DFT results

compound & system & method & remark & result \\
\hline
OH-terminated α-cristobalite SiO₂(101) with 4.9 OH nm⁻² as single silanols & reaction O-SiH(NMe2)2* + NH3 → O-Si(NH2)(NMe2)2* + H2 (co-reactant's ligand exchange; following O-H* + SiH(NMe2)3 → O-SiH(NMe2)2* + HNMe2; the grafted Si is bonded to one O of the surface), simulation box cross-sectional area: 1.63 nm2 & RPBE//r2SCAN+rVV10 & not checked against measurements; includes a rearrangement after desorption & ΔE for desorption of the volatile product -0.84 eV \\
(111) surface of silicon with every outermost atom terminated by a single hydrogen atom & etch step (*Si)SiI3 + HI(g) → *SiH + SiI4(g) (HI breaking the last Si-Si back bond; once the site has reacted with 2 HI), simulation box with 1.15 nm² in-plane area & RPBE//r2SCAN+rVV10 & not checked against measurements; a better way to the gas may need less; may include the relief of strain in an etched pit; other bonds change too; the product probably lies well above its usual form & energy required to desorb the volatile reaction product -0.28 eV \\
amorphous Si₃N₄ with NH₂ and NH surface densities of 4.3 and 4.3 nm⁻² & etch step (*N)SiF3 + HCl(g) → *NH + SiClF3(g) (HCl breaking the last Si-N back bond; once the site has reacted with 2 HF), at the Si atom initially coordinated to three F at 1.57, 1.58 and 1.59 Å and one N at 1.68 Å, breaking the 1.68 Å bond, 1.16 nm² supercell & r2SCAN+rVV10 & not checked against measurements; a better way to the gas may need less; its edge-sharing tetrahedra may be unusually reactive; one patch of a glass that a learned potential made; one site of one small amorphous model; the reference surface relaxed to a lower form; the surface is metastable, as it has a lower form & energy required to desorb the volatile reaction product 0.23 eV \\
otherwise adsorbate-free AlN(101̄0) surface & reaction NH2* + H* → NH* + H2(g) (elimination from an adsorbed fragment; the group's H leaves with the other site's H) at two bonded surface atoms (Al-NH2 and N-H), slab model with a 1.23 nm² lateral cell & RPBE//r2SCAN+rVV10 & not checked against measurements; other bonds change too; the path's product lies well above the lowest; the surface rearranged as it relaxed & energy cost of desorbing the gaseous product from the surface -0.02 eV \\
Ge(100)-(2×1), with one F on each dimer atom & etch step (*Ge)GeF3 + HCl(g) → *GeH + GeClF3(g) (HCl breaking the last Ge-Ge back bond; once the site has reacted with 2 F2), 1.28 nm² cell & r2SCAN+rVV10 & not checked against measurements; a better way to the gas may need less; may include the relief of strain in an etched pit; other bonds change too & energy required to desorb the volatile reaction product 0.69 eV \\